Computed values

## GaIn3Zr12 (P4/mmm)
DFT-r2SCAN results
(ρλ)_max (worst transport axis): 18.4 ×10⁻¹⁶ Ω m²

## SrCa4Au2 (P21/m)
DFT-r2SCAN results
(ρλ)_max (worst transport axis): 27.9 ×10⁻¹⁶ Ω m²

## PtRh2RuLa8 (P2/m)
DFT-r2SCAN results
(ρλ)_max (worst transport axis): 27.6 ×10⁻¹⁶ Ω m²

## Al2Pt2Ba (P2_1/c)
DFT-r2SCAN results
(ρλ)_max (worst transport axis): 46.0 ×10⁻¹⁶ Ω m²

## AuSrBaGe2Si (Fmmm)
DFT-r2SCAN results
(ρλ)_max (worst transport axis): 140 ×10⁻¹⁶ Ω m²

## Ti3ZrAs4 (P3m1)
DFT-r2SCAN results
(ρλ)_max (worst transport axis): 37.9 ×10⁻¹⁶ Ω m²

## FeOTe (Cmmm)
DFT-r2SCAN results
(ρλ)_max (worst transport axis): 216 ×10⁻¹⁶ Ω m²

## Zr3N2 (P-3m1)
DFT-r2SCAN results
(ρλ)_max (worst transport axis): 16.5 ×10⁻¹⁶ Ω m²